DFT results

Compound & Space group & System & Functional & Result \\
\hline
hexagonal SrPd$_2$In & P6$_3$/mmc, no. 194 & ε_[11-20] = +0.5%, uniaxial & HSEsol & density of electronic states g(E) within roughly 0.2 eV on either side of the Fermi level 0.368 states/eV per atom; E(ε) − E(0) 0.245 meV/atom; uniaxial stress (+ tensile, − compressive) 0.679 GPa \\
SrSi2 & P63mc & on the lattice of BaSi2 & DFT-HSE06 & density of electronic states g(E) within roughly 0.2 eV on either side of the Fermi level 0.109 states/eV per atom \\